The reaction O-H* + SiMe2(nBu)(NMe2) → O-SiMe2(nBu)* + HNMe2 (SiMe2(nBu)(NMe2) = butyl(dimethylamino)dimethylsilane) on methylated a-SiO2 representing SiOCH, with surface densities of 2.8 nm⁻² for Si-CH3 and 1.4 nm⁻² for OH (1.45 nm² supercell, gas pressure 10 Pa) was studied in transition-state theory on r2SCAN+rVV10 (remark: this method missed its lab check on sticking probabilities; one patch of a glass that a learned potential made; the slab may have a lower form), where its Arrhenius activation energy at 250 °C, relative to the adsorbed state equals 0.66 eV, its log10 A (s⁻¹), reaction from the adsorbed state, 250 °C equals 11.4, its log10[k(250 °C)/s⁻¹] for the adsorbed precursor state reacting equals 5.0, its log10 of the reverse rate constant in s⁻¹ at 250 °C equals -0.8 and its log10 of the reaction probability per surface collision at 250 °C equals -4.9.
The reaction N-H* + RuCp2 → N-Ru(C5H5)* + CpH (RuCp2 = bis(cyclopentadienyl)ruthenium) on a-Si3N4 with 4.3 NH2/nm² and 4.3 NH/nm² (1.16 nm² supercell, gas pressure 10 Pa) was studied in transition-state theory on ωB97M-V//r2SCAN+rVV10 (remark: r2SCAN+rVV10 missed its lab check on sticking probabilities; its edge-sharing tetrahedra may be unusually reactive; one patch of a glass that a learned potential made; the slab has a lower form), where its Arrhenius activation energy at 250 °C, relative to the adsorbed state equals 2.89 eV, its log10[k(250 °C)/s⁻¹] for the adsorbed precursor state reacting equals -15.8, its log10 of the reverse rate constant in s⁻¹ at 250 °C equals 5.7 and its log10 of the reaction probability per surface collision at 250 °C equals -24.8.